Calculations on V_O defect in the interface region of a-HfO2 on a-In3GaZn2O8 (5.5 Å into the amorphous HfO2 from interface 2, at a site bonded to 3 Hf) with HSE06 (remark: one site in one model) yield a total spin moment in charge state 0 of 0.00 Bohr magnetons and a d(Hf–Hf), shortest across the vacancy in the 0 charge state of 3.46 angstrom.
With HSE06, we obtain for C_Te in free-standing monolayer 2H-WTe2 (remark: such sites, shapes and spins missed their lab check) a total spin magnetization for charge state 0 of 0.0 Bohr magnetons, a nearest-neighbour C–W distance in charge state 0 of 2.03 angstrom, a Bader charge of C for the defect in charge state 0 of -1.16 e, a total spin magnetization for charge state -1 of 1 Bohr magnetons, a nearest-neighbour C–W distance in charge state -1 of 2.02 angstrom and a Bader charge of C for the defect in charge state -1 of -1.20 e.